1. amorphous InGaZnO4, 10 non-hydroxyl O atoms (those within 4 Å of the defect) at interstitial H (charge +1; as a hydroxyl; nearest metals In at 2.5 Å, Ga at 2.5 Å, Zn at 2.5 Å, In at 2.5 Å and In at 3.0 Å): r2SCAN (remark: not checked against measurements; a learned potential made the glass; without the cell's charged background, about 0.2 eV higher per unit of positive charge) mean initial-state O 1s binding-energy shift (relative to the same atoms without the defect) 0.23 eV